Relaxed structures from a DFT study of the As vacancy at the As core of the Frank partial of vacancy type in GaAs (F-43m)

They can include metastable forms and reference structures, such as a clean host or a free molecule. Learned potentials proposed many of the starting structures, and made any amorphous part.

The defect in the dipole's cell (As307Ga308, charge -2, net moment 1 μB), relaxed in r2SCAN:
615
Lattice="21.3215 -21.2769 -1.8854 20.0624 21.2769 1.9412 0 0 16.0337" pbc="T T T"
As 23.971 -11.879 0.049
Ga 26.291 -11.045 0.03
As 26.295 -8.585 0.031
Ga 21.703 -7.754 0.047
Ga 28.544 -7.621 0.009
As 33.074 -7.471 0.031
Ga 7.922 -6.538 0.045
As 21.713 -5.309 0.043
As 28.519 -5.21 0.02
As 14.846 -4.931 0.042
Ga 24.012 -4.544 0.034
As 8.024 -4.06 0.041
Ga 30.562 -3.884 0.033
As 35.283 -3.744 0.048
Ga 3.372 -2.954 0.025
As 24.109 -2.109 0.03
Ga 29.549 -1.7 0.032
Ga 19.552 -1.181 0.04
Ga 26.37 -1.223 0.018
As 3.508 -0.47 0.029
As 37.708 -0.359 0.046
As 19.103 -18.346 0.09
Ga 21.494 -17.586 0.093
As 21.583 -15.121 0.072
Ga 23.944 -14.344 0.061
Ga 16.944 -14.094 0.075
As 17 -11.629 0.066
Ga 19.347 -10.946 0.061
Ga 12.431 -10.37 0.07
As 19.382 -8.498 0.055
As 12.448 -7.918 0.081
Ga 14.814 -7.359 0.052
Ga 35.276 -6.275 0.05
Ga 17.191 -4.317 0.051
Ga 10.392 -3.311 0.098
Ga 37.642 -2.858 0.054
As 17.244 -1.904 0.053
Ga 12.9 -0.384 0.135
As 10.574 -0.933 0.81
Ga 9.462 7.548 1.791
As 7.348 6.179 1.947
As 14.091 7.599 1.922
As 9.534 10.012 1.874
As 16.306 10.999 1.948
Ga 11.687 11.313 1.912
Ga 27.46 -14.294 2.044
As 27.474 -11.791 2.044
Ga 29.694 -10.642 2.021
As 22.846 -8.589 2.048
As 29.767 -8.174 2.031
Ga 25.155 -7.768 2.037
Ga 31.898 -6.799 2.04
As 25.158 -5.316 2.035
Ga 20.61 -4.452 2.05
Ga 27.416 -4.389 2.023
As 31.894 -4.286 2.038
As 4.515 -3.827 2.032
Ga 6.904 -3.123 2.022
Ga 34.057 -2.943 2.045
As 20.69 -2.016 2.044
As 27.738 -1.956 2.025
Ga 22.994 -1.249 2.036
As 7.096 -0.619 2.01
As 34.062 -0.308 2.038
Ga 4.781 0.307 2.035
Ga 38.955 0.449 2.047
Ga 31.873 0.997 2.027
As 22.984 1.179 2.035
As 16.16 1.298 2.026
Ga 25.29 1.958 2.027
Ga 18.438 2.071 2.021
As 4.959 2.814 2.017
As 32.152 3.482 2.019
Ga 7.377 3.596 2.028
Ga 34.538 4.037 2.022
As 25.297 4.366 2.02
As 18.524 4.5 2.048
Ga 27.642 4.941 2.017
Ga 20.809 5.298 2.019
As 34.648 6.525 2.011
As 27.723 7.374 2.003
As 20.841 7.739 1.991
Ga 30.102 7.887 2.006
Ga 23.157 8.494 1.993
Ga 16.325 8.551 1.96
As 30.126 10.343 1.998
As 23.202 10.941 1.981
Ga 25.546 11.649 1.988
Ga 18.609 11.851 1.962
As 25.609 14.101 1.98
As 18.641 14.31 1.953
Ga 20.983 15.102 1.964
As 21.055 17.562 1.956
As 22.673 -18.411 2.105
Ga 17.935 -17.491 2.093
As 25.116 -15.151 2.073
As 18.06 -15.011 2.078
Ga 20.424 -14.28 2.076
As 20.481 -11.816 2.064
As 13.546 -11.321 2.065
Ga 22.818 -11.048 2.055
Ga 15.899 -10.702 2.07
As 15.924 -8.253 2.066
Ga 18.271 -7.616 2.06
As 8.983 -7.535 2.051
Ga 11.345 -6.952 2.081
As 18.299 -5.182 2.057
As 11.369 -4.501 2.084
Ga 13.753 -4.058 2.053
As 13.825 -1.658 2.087
Ga 16.171 -1.093 2.109
Ga 13.96 5.199 2.141
As 11.546 4.724 2.6
As 12.656 1.559 3.151
As 10.838 6.884 3.672
Ga 12.9 8.253 3.902
As 12.896 10.69 3.921
As 15.152 14.236 3.942
As 17.506 17.592 3.946
As 19.971 20.874 3.941
Ga 26.278 -11.042 4.048
As 26.286 -8.581 4.045
Ga 28.521 -7.589 4.027
As 33.08 -7.485 4.042
As 21.72 -5.312 4.05
As 28.506 -5.189 4.034
Ga 24.019 -4.546 4.042
As 7.92 -4.139 4.047
Ga 30.562 -3.883 4.04
As 35.282 -3.745 4.048
Ga 3.358 -2.958 4.026
As 24.113 -2.111 4.041
Ga 29.549 -1.699 4.018
Ga 26.374 -1.228 4.037
As 3.47 -0.475 4.011
As 37.704 -0.358 4.049
Ga 1.146 0.391 4.003
As 30.533 0.503 4.036
Ga 35.356 0.513 4.033
As 26.399 1.154 4.038
Ga 21.827 2.018 4.028
Ga 14.904 2.076 3.968
As 35.613 3.048 4.03
Ga 3.749 3.646 4
As 28.733 4.127 4.04
As 21.904 4.452 4.032
Ga 31.121 4.491 4.035
Ga 24.21 5.198 4.038
Ga 17.409 5.322 4.047
As 31.209 6.95 4.015
Ga 33.574 7.496 4.017
As 24.268 7.629 3.998
As 17.432 7.76 3.987
Ga 26.608 8.294 3.985
Ga 19.725 8.577 3.997
As 26.647 10.728 3.985
As 19.749 11.027 3.974
Ga 29.021 11.285 3.997
Ga 15.132 11.754 3.95
Ga 22.076 11.8 3.982
As 22.128 14.255 3.971
Ga 24.484 14.984 3.981
Ga 17.47 15.121 3.954
Ga 19.878 18.396 3.954
As 19.1 -18.346 4.102
Ga 21.492 -17.587 4.109
As 21.578 -15.122 4.086
Ga 23.937 -14.345 4.078
Ga 16.943 -14.103 4.081
As 23.962 -11.879 4.063
As 17.002 -11.638 4.07
Ga 19.349 -10.95 4.068
Ga 12.444 -10.385 4.066
As 19.386 -8.502 4.061
As 12.464 -7.941 4.059
Ga 21.707 -7.757 4.054
Ga 14.821 -7.349 4.079
Ga 7.873 -6.606 4.052
Ga 35.278 -6.277 4.056
As 14.853 -4.912 4.079
Ga 17.203 -4.33 4.074
Ga 10.302 -3.622 4.145
Ga 37.639 -2.856 4.06
As 17.298 -1.917 4.093
Ga 19.589 -1.171 4.059
Ga 12.697 -0.661 4.061
Ga 8.227 0.085 4.102
As 19.524 1.26 4.055
As 8.538 2.597 4.056
As 15.157 4.468 4.094
Ga 11.019 3.01 4.276
As 10.358 -1.201 4.754
Ga 28.612 1.835 4.794
Ga 9.567 7.297 5.809
As 9.604 9.857 5.842
As 7.347 6.134 5.908
As 13.992 7.509 5.942
Ga 11.69 11.288 5.926
As 27.49 -11.809 6.038
Ga 29.721 -10.678 5.962
As 29.778 -8.197 6.006
Ga 25.152 -7.763 6.05
Ga 31.899 -6.799 6.04
As 25.158 -5.312 6.048
Ga 27.416 -4.382 6.042
As 31.895 -4.282 6.045
As 4.476 -3.846 6.038
As 27.754 -1.952 6.04
Ga 22.993 -1.258 6.049
As 34.125 -0.339 6.049
Ga 4.662 0.326 6.03
Ga 31.933 0.877 6.038
As 22.933 1.17 6.028
Ga 25.212 1.918 6.025
As 4.945 2.813 6.007
As 32.149 3.419 6.028
Ga 7.376 3.579 6.025
Ga 34.524 4.027 6.033
As 25.336 4.347 6.023
Ga 27.666 5.072 6.021
Ga 20.795 5.288 6.04
As 34.646 6.515 6.024
As 27.707 7.469 6.009
As 20.853 7.732 5.998
Ga 30.103 7.901 6.013
Ga 16.244 8.502 5.98
Ga 23.164 8.486 6.002
As 30.135 10.352 6.004
As 23.191 10.927 5.989
As 16.284 10.968 5.962
Ga 25.536 11.601 5.996
Ga 18.591 11.837 5.974
As 25.573 14.052 5.988
As 18.63 14.301 5.963
Ga 20.974 15.095 5.97
As 21.043 17.556 5.962
As 22.687 -18.411 6.117
Ga 17.932 -17.49 6.104
As 25.135 -15.154 6.078
As 18.056 -15.009 6.09
Ga 20.419 -14.279 6.088
Ga 27.496 -14.32 6.052
As 20.478 -11.816 6.076
As 13.541 -11.317 6.081
Ga 22.814 -11.046 6.067
Ga 15.9 -10.722 6.075
As 22.844 -8.587 6.06
As 15.933 -8.28 6.068
As 8.979 -7.559 6.057
Ga 18.277 -7.633 6.07
Ga 11.367 -7.072 6.079
As 18.309 -5.202 6.069
As 11.412 -4.649 6.073
Ga 20.615 -4.464 6.057
Ga 13.742 -3.978 6.075
Ga 6.852 -3.163 6.054
Ga 34.074 -2.959 6.054
As 20.693 -2.03 6.063
As 13.829 -1.53 6.084
Ga 16.184 -1.029 6.074
As 6.92 -0.639 6.062
Ga 38.947 0.448 6.06
As 16.019 1.372 6.078
Ga 18.354 2.099 6.051
As 18.498 4.526 6.07
Ga 13.889 5.057 6.075
As 12.093 3.428 6.396
As 10.38 -1.185 7.311
Ga 28.609 1.837 7.267
As 10.719 6.825 7.866
Ga 12.828 8.18 7.943
As 12.878 10.646 7.939
Ga 26.291 -11.044 8.046
As 26.296 -8.585 8.048
Ga 28.544 -7.62 8.026
As 28.519 -5.21 8.037
As 7.924 -4.161 8.044
Ga 30.563 -3.885 8.049
Ga 10.294 -3.606 7.981
Ga 3.355 -2.958 8.044
Ga 29.552 -1.7 8.048
Ga 26.377 -1.221 8.036
Ga 8.321 0.171 7.952
Ga 1.148 0.392 8.03
As 30.528 0.505 8.035
As 26.393 1.159 8.022
As 19.56 1.255 8.022
Ga 21.855 2.014 8.037
As 35.612 3.047 8.04
Ga 3.772 3.643 8.014
As 28.729 4.131 8.01
As 21.917 4.449 8.037
Ga 31.118 4.491 8.017
Ga 24.218 5.195 8.012
As 31.207 6.949 8.016
Ga 33.571 7.499 8.025
As 24.267 7.625 8.012
As 17.442 7.77 7.983
Ga 26.606 8.285 8.032
Ga 19.734 8.578 7.992
As 26.64 10.716 8.011
As 19.749 11.027 7.981
Ga 29.014 11.266 8.008
Ga 15.111 11.743 7.959
Ga 22.073 11.794 7.989
As 15.144 14.232 7.952
As 22.115 14.247 7.979
Ga 24.467 14.965 7.986
Ga 17.464 15.12 7.963
As 17.501 17.592 7.955
Ga 19.875 18.397 7.964
As 19.97 20.876 7.958
As 19.104 -18.346 8.11
Ga 21.496 -17.587 8.115
As 21.583 -15.122 8.091
Ga 23.944 -14.346 8.081
Ga 16.943 -14.096 8.094
As 23.972 -11.88 8.067
As 17 -11.632 8.086
Ga 19.348 -10.951 8.08
Ga 12.432 -10.392 8.093
As 19.386 -8.504 8.076
As 12.453 -7.946 8.104
Ga 21.706 -7.757 8.066
As 33.076 -7.472 8.053
Ga 14.818 -7.375 8.062
Ga 7.875 -6.624 8.059
Ga 35.278 -6.275 8.071
As 21.719 -5.312 8.063
As 14.851 -4.947 8.05
Ga 24.017 -4.544 8.053
Ga 17.195 -4.33 8.064
As 35.283 -3.744 8.068
Ga 37.642 -2.857 8.075
As 24.119 -2.11 8.051
As 17.259 -1.914 8.075
Ga 19.566 -1.176 8.064
Ga 12.699 -0.594 8.079
As 3.471 -0.473 8.051
As 37.707 -0.359 8.072
Ga 35.358 0.512 8.064
As 8.579 2.798 8.055
As 15.098 4.513 8.126
Ga 17.372 5.338 8.08
Ga 14.941 2.104 8.195
Ga 10.735 4.295 8.215
As 12.596 1.739 8.881
Ga 9.473 7.551 9.808
As 9.537 10.014 9.898
Ga 11.691 11.311 9.936
Ga 29.692 -10.637 10.038
As 29.766 -8.17 10.05
Ga 27.417 -4.387 10.041
As 4.504 -3.834 10.045
Ga 6.894 -3.157 10.046
As 27.74 -1.955 10.045
As 13.737 -1.713 10.036
As 7.115 -0.647 9.999
Ga 4.795 0.307 10.022
Ga 31.871 0.998 10.045
As 22.988 1.178 10.044
Ga 25.293 1.956 10.04
As 4.973 2.813 10.032
As 32.151 3.483 10.037
Ga 34.537 4.038 10.043
As 25.294 4.364 10.039
Ga 27.638 4.937 10.035
Ga 20.814 5.299 10.041
As 7.359 6.176 9.958
As 34.647 6.525 10.035
As 27.72 7.369 10.021
As 14.089 7.636 9.95
As 20.841 7.739 10.009
Ga 30.099 7.879 10.023
Ga 23.154 8.483 10.013
Ga 16.331 8.567 9.984
As 30.124 10.333 10.016
As 23.188 10.926 9.998
As 16.307 11.012 9.969
Ga 25.528 11.616 10.005
Ga 18.611 11.858 9.982
As 25.568 14.06 9.994
As 18.638 14.315 9.972
Ga 20.979 15.101 9.982
As 21.043 17.56 9.973
As 22.687 -18.413 10.123
Ga 17.936 -17.491 10.111
As 25.122 -15.157 10.088
As 18.06 -15.011 10.097
Ga 20.425 -14.281 10.095
Ga 27.464 -14.297 10.056
As 20.481 -11.817 10.084
As 27.475 -11.792 10.058
As 13.541 -11.313 10.099
Ga 22.818 -11.048 10.072
Ga 15.896 -10.702 10.088
As 22.847 -8.59 10.067
As 15.92 -8.254 10.085
Ga 25.155 -7.769 10.054
As 8.966 -7.552 10.072
Ga 18.269 -7.623 10.076
Ga 11.321 -6.946 10.075
Ga 31.898 -6.797 10.059
As 25.159 -5.317 10.054
As 18.299 -5.19 10.072
As 11.329 -4.487 10.072
Ga 20.61 -4.456 10.065
As 31.893 -4.284 10.056
Ga 13.73 -4.104 10.055
Ga 34.057 -2.942 10.064
As 20.694 -2.02 10.062
Ga 22.998 -1.25 10.054
Ga 16.097 -1.092 10.065
As 34.061 -0.308 10.058
Ga 38.958 0.449 10.074
As 16.262 1.302 10.058
Ga 18.519 2.084 10.053
Ga 7.397 3.592 10.056
As 18.53 4.516 10.06
Ga 13.978 5.24 10.162
As 11.564 4.721 10.627
As 12.762 1.476 11.391
As 10.84 6.876 11.697
Ga 12.898 8.249 11.94
Ga 28.519 -7.586 12.044
Ga 29.549 -1.697 12.034
Ga 12.594 -0.837 12.036
As 3.538 -0.473 12.042
Ga 8.377 0.05 12.032
Ga 1.192 0.386 12.026
Ga 15.054 2.077 12
As 35.613 3.048 12.049
Ga 3.765 3.636 12.022
As 31.207 6.951 12.035
Ga 33.57 7.502 12.042
As 24.266 7.625 12.019
As 17.433 7.762 12.007
Ga 26.605 8.287 12.005
Ga 19.726 8.576 12.015
As 12.896 10.687 11.951
As 26.64 10.719 12.004
As 19.746 11.026 11.993
Ga 29.015 11.272 12.017
Ga 15.132 11.752 11.976
Ga 22.072 11.796 12.001
As 15.153 14.235 11.964
As 22.122 14.251 11.989
Ga 24.477 14.974 12.001
Ga 17.471 15.12 11.977
As 17.508 17.592 11.967
Ga 19.882 18.395 11.979
As 19.978 20.873 11.976
As 19.106 -18.346 12.118
Ga 21.498 -17.59 12.125
As 21.582 -15.124 12.102
Ga 23.941 -14.348 12.092
Ga 16.943 -14.099 12.098
As 23.963 -11.881 12.079
As 17 -11.634 12.089
Ga 26.278 -11.044 12.062
Ga 19.348 -10.949 12.086
Ga 12.431 -10.341 12.09
As 26.286 -8.582 12.062
As 19.383 -8.5 12.08
As 12.436 -7.883 12.091
Ga 21.705 -7.757 12.071
As 33.079 -7.483 12.062
Ga 14.807 -7.343 12.094
Ga 7.87 -6.598 12.074
Ga 35.278 -6.276 12.076
As 21.718 -5.312 12.067
As 28.505 -5.186 12.053
As 14.829 -4.912 12.1
Ga 24.017 -4.546 12.059
Ga 17.182 -4.333 12.074
As 7.919 -4.14 12.067
Ga 30.561 -3.88 12.058
As 35.283 -3.745 12.066
Ga 10.273 -3.502 12.126
Ga 3.38 -2.956 12.055
Ga 37.641 -2.857 12.08
As 24.112 -2.111 12.06
As 17.252 -1.921 12.058
Ga 19.557 -1.178 12.058
Ga 26.374 -1.227 12.056
As 37.706 -0.358 12.071
As 30.531 0.505 12.054
Ga 35.357 0.514 12.053
As 26.397 1.155 12.056
As 19.566 1.253 12.08
Ga 21.858 2.014 12.051
As 8.569 2.591 12.065
As 28.732 4.128 12.059
As 21.901 4.449 12.056
As 15.161 4.473 12.116
Ga 31.12 4.492 12.054
Ga 24.208 5.195 12.06
Ga 17.415 5.325 12.067
Ga 11.05 3.019 12.339
As 10.341 -1.193 12.787
Ga 28.609 1.836 12.814
Ga 9.554 7.306 13.816
As 7.346 6.136 13.921
As 9.6 9.861 13.86
Ga 11.686 11.292 13.948
Ga 29.715 -10.674 13.977
As 29.776 -8.194 14.022
As 4.971 2.808 14.025
As 32.149 3.42 14.046
Ga 7.398 3.577 14.038
As 25.338 4.347 14.043
Ga 27.667 5.075 14.041
As 34.646 6.518 14.043
As 13.99 7.464 13.97
As 27.709 7.472 14.03
As 20.848 7.725 14.016
Ga 30.105 7.908 14.033
Ga 16.238 8.477 14.007
Ga 23.159 8.484 14.022
As 30.131 10.36 14.027
As 16.282 10.95 13.984
As 23.188 10.924 14.007
Ga 25.533 11.603 14.015
Ga 18.588 11.828 13.996
As 25.572 14.052 14.008
As 18.632 14.295 13.983
Ga 20.977 15.094 13.993
As 21.058 17.557 13.983
As 22.694 -18.411 14.131
Ga 17.934 -17.489 14.118
As 25.136 -15.155 14.092
As 18.058 -15.008 14.105
Ga 20.421 -14.278 14.102
Ga 27.495 -14.32 14.066
As 20.478 -11.814 14.092
As 27.488 -11.809 14.054
As 13.535 -11.3 14.093
Ga 22.814 -11.045 14.083
Ga 15.896 -10.712 14.093
As 22.843 -8.586 14.077
As 15.923 -8.27 14.086
Ga 25.152 -7.764 14.066
Ga 18.268 -7.623 14.084
As 8.989 -7.526 14.081
Ga 11.356 -6.945 14.123
Ga 31.895 -6.794 14.056
As 25.156 -5.312 14.065
As 18.293 -5.191 14.079
As 11.36 -4.501 14.133
Ga 20.604 -4.462 14.07
Ga 27.414 -4.381 14.061
As 31.894 -4.278 14.062
Ga 13.716 -3.97 14.107
As 4.519 -3.828 14.063
Ga 6.909 -3.11 14.084
Ga 34.073 -2.957 14.071
As 20.673 -2.029 14.067
As 27.752 -1.951 14.059
As 13.782 -1.533 14.095
Ga 22.978 -1.259 14.061
Ga 16.143 -1.072 14.055
As 7.085 -0.604 14.084
As 34.123 -0.338 14.065
Ga 4.784 0.307 14.068
Ga 38.961 0.449 14.074
Ga 31.932 0.878 14.055
As 22.939 1.169 14.059
As 16.08 1.33 14.08
Ga 25.217 1.917 14.051
Ga 18.393 2.088 14.071
Ga 34.523 4.029 14.051
As 18.484 4.513 14.095
Ga 13.9 5.001 14.131
Ga 20.784 5.284 14.064
As 12.145 3.327 14.51
Ga 28.61 1.837 15.287
As 10.704 6.821 15.871
Ga 1.175 0.39 16.04
As 26.396 1.158 16.046
Ga 3.779 3.641 16.023
As 28.731 4.132 16.027
Ga 31.12 4.493 16.034
Ga 24.219 5.199 16.03
As 31.208 6.952 16.035
Ga 33.568 7.511 16.04
As 24.27 7.63 16.029
As 17.408 7.69 16.004
Ga 12.831 8.163 15.961
Ga 19.704 8.54 16.01
As 12.876 10.633 15.955
As 26.648 10.731 16.03
As 19.739 11 15.999
Ga 29.02 11.295 16.03
Ga 15.109 11.735 15.976
Ga 22.067 11.787 16.008
As 15.144 14.227 15.969
As 22.124 14.246 15.999
Ga 24.481 14.982 16.008
Ga 17.465 15.117 15.981
As 17.507 17.591 15.972
Ga 19.885 18.396 15.982
As 19.992 20.875 15.971
Ga 8.514 0.164 16.053
As 30.529 0.505 16.052
Ga 35.359 0.512 16.077
As 19.557 1.25 16.056
Ga 14.679 1.797 16.102
Ga 21.85 2.013 16.066
As 8.594 2.83 16.082
As 35.613 3.046 16.055
As 21.917 4.448 16.055
Ga 17.294 5.227 16.116
Ga 26.61 8.297 16.05
Ga 10.717 4.322 16.231
As 15.011 4.287 16.176
